PBEsol run on AlIn8As9 (Cm), middle pair finished: energy of the pair relative to the two isolated defects = -0.044 eV
HSE03 run on Pd2Ir19Hf14Sc14 (P1, No. 1), two widely spaced dopants (remark: doubtful: it includes the strain energy of another functional's geometry) finished: energy of the pair relative to the two isolated defects = -0.022 eV